Compound & Case & Theory & Remark & Result \\
\hline
free-standing HfO₂ slab (parent phase: polar orthorhombic Pca21, orientation: (111), cation layers: 5) & polar axis c, with 4 × (O replaced by 2 F) on each face per 45 Å² cell & one-shot HSE06 on r2SCAN+rVV10 orbitals and geometries & not checked against measurements; the k-mesh can miss a band edge & ionisation potential at the positive polar surface 8.99 eV; IP (P⁻ surface) 10.37 eV; Eea (positively polarised face) 3.54 eV; electron affinity (EA) on the face with negative polarisation charge 4.92 eV; calculated electronic band gap (counting any surface states) 5.45 eV \\
free-standing ZrO₂ slab (parent phase: polar orthorhombic Pca21, orientation: (110), cation layers: 16) & polar axis c, bare & r2SCAN+rVV10 & not checked against measurements; the k-mesh can miss a band edge & ionization energy averaged over both surfaces 5.82 eV; electron affinity averaged over both surfaces 1.85 eV; calculated electronic band gap (counting any surface states) 3.97 eV \\
free-standing Hf₀.₅Zr₀.₅O₂ slab (parent phase: polar orthorhombic Pca21, orientation: (101), cation layers: 6) & polar axis c, Hf and Zr in alternate planes, bare & r2SCAN+rVV10 & not checked against measurements; the k-mesh can miss a band edge & ionisation potential at the positive polar surface 5.97 eV; IP (P⁻ surface) 6.88 eV; Eea (positively polarised face) 2.27 eV; electron affinity (EA) on the face with negative polarisation charge 3.18 eV; calculated electronic band gap (counting any surface states) 3.70 eV \\